Simulation summary

## trigonal CoAgCu in P3m1, -3% (0001) biaxial strain
DFT-PBEsol results
remark: doubtful
energy relative to the unstrained cell: 30.58 meV/atom
mean in-plane stress, positive in tension: -12.56 GPa

## HfVNb2N4 in P2/m, -0.8% biaxial strain in the (100) plane
PET-OMAD-S (machine-learned potential) results
energy relative to the unstrained cell: 1.720 meV/atom
mean in-plane stress, positive in tension: -3.284 GPa

## 24R-carborundum, ε_[0001] = +0.75%, uniaxial
PET-MAD-S 1.6 (machine-learned potential) results
energy relative to the unstrained cell: 0.812 meV/atom
uniaxial stress, positive in tension: 3.496 GPa

## rock-salt scandium monosulphide in Fm-3m, (111) plane strained biaxially by +4.5%, remaining dimensions unchanged
PET-OMat-S (machine-learned potential) results
energy relative to the unstrained cell: 43.36 meV/atom
mean in-plane stress, positive in tension: 7.891 GPa

## cubic gallium monoarsenide, +1% (110) biaxial strain
PBE+D4 results
energy relative to the unstrained cell: 2.199 meV/atom
mean in-plane stress, positive in tension: 1.505 GPa

## L12 Pt<sub>3</sub>Ga, ε_[001] = +3%, uniaxial
MACE-MPA-0 (machine-learned potential) results
energy relative to the unstrained cell: 5.037 meV/atom
uniaxial stress, positive in tension: 3.601 GPa

## orthorhombic sodium metaniobate in Pna2<sub>1</sub>, -1.5% (001) biaxial strain
PET-OMat-S+D3(BJ) (machine-learned potential) results
energy relative to the unstrained cell: 3.744 meV/atom
mean in-plane stress, positive in tension: -3.489 GPa

## wurtzite beryllium monoxide, ε_[0001] = -0.8%, uniaxial
Tersoff (force field) results
energy relative to the unstrained cell: 0.725 meV/atom
uniaxial stress, positive in tension: -3.926 GPa

## orthorhombic Si<sub>2</sub>GeSn in Pmm2, +3% [001] uniaxial strain, lateral dimensions fixed
GFN1-xTB (tight binding) results
energy relative to the unstrained cell: 6.965 meV/atom
uniaxial stress, positive in tension: 2.973 GPa

## B31 nickel monosilicide, ε_[001] = -1.2%, uniaxial
GFN1-xTB (tight binding) results
remark: doubtful: it relaxed to a cell whose proportions differ from the given one's by over 8%
energy relative to the unstrained cell: 0.301 meV/atom
uniaxial stress, positive in tension: -0.866 GPa

## VSnS<sub>4</sub>, 2D slab, strained +0.75% along both in-plane axes
PET-OMat-S (machine-learned potential) results
energy relative to the unstrained cell: 1.055 meV/atom
mean in-plane stress, positive in tension: 0.607 N/m

## rhombohedral Al<sub>2</sub>NP in R3m, +2.4% (0001) biaxial strain
vdW-DF-cx results
energy relative to the unstrained cell: 11.65 meV/atom
mean in-plane stress, positive in tension: 4.970 GPa

## tetragonal YInF<sub>6</sub> in P4/mmm, (110) plane strained biaxially by +1.5%, remaining dimensions unchanged
r²SCAN+SOC results
energy relative to the unstrained cell: 4.930 meV/atom
mean in-plane stress, positive in tension: 2.669 GPa

## trigonal Pt<sub>3</sub>S<sub>4</sub>Se<sub>2</sub> in P-3m1, +3% (0001) biaxial strain
TPSS results
remark: doubtful: it includes the strain energy of another functional's geometry
energy relative to the unstrained cell: 38.06 meV/atom

## monoclinic Mg<sub>2</sub>Zn<sub>2</sub>SeTe<sub>3</sub> in Pm, +2% (001) biaxial strain
MACE-MPA-0 (machine-learned potential) results
energy relative to the unstrained cell: 5.870 meV/atom
mean in-plane stress, positive in tension: 1.500 GPa

## trigonal Cd<sub>2</sub>SSe in P3m1, ε_[0001] = +2%, uniaxial
Stillinger-Weber (force field) results
energy relative to the unstrained cell: 3.182 meV/atom
uniaxial stress, positive in tension: 1.948 GPa